Simulation summary

compound  symmetry  case  functional  remark  result
Nb2CoAl4 intermetallic  Cm, No. 8  -  DFT (PBEsol)  -  E_form -0.24 eV atom⁻¹
Ta3Ir4Al intermetallic  P4/mmm, No. 123  -  MACE-MPA-0 (machine-learned potential)  -  min. optical phonon freq. at Γ (imag. as negative) 51.18 cm-1
Ta3In2Se6  R32  -  PET-MAD-S 1.6 (machine-learned potential)  -  bulk modulus K 40 GPa
C16H12Te2  P21, No. 4  -  DFT-LDA  doubtful: it includes the strain energy of another functional's geometry  E_form 0.08 eV atom⁻¹
Sc4P3Bi  Pm-3m, No. 221  on the lattice of Y4P3Bi  SOGGA11  -  polycrystalline longitudinal sound velocity 4.577 km/s; speed of sound (shear waves, polycrystal) 2.893 km/s; ΘD (elastic) 321.7 K
Ba2LaAcO4Br2  Amm2, No. 38  on the lattice of Ba2LaAcO4I2  DFT (PBEsol)  -  median optical transition energy E_med 7.593 eV
C20H12F2N4O4  Cc  -  DFT-LDA  doubtful: it includes the strain energy of another functional's geometry  E_form -0.31 eV atom⁻¹
Ca3Cu2O5 (calcium copper oxide)  Immm, No. 71  +1% biaxial strain in the (010) plane, other dimensions held  PET-MAD-S 1.6 (machine-learned potential)  -  strain energy 2.096 meV atom⁻¹; average of the two in-plane principal stresses (tension taken as positive) 2.655 GPa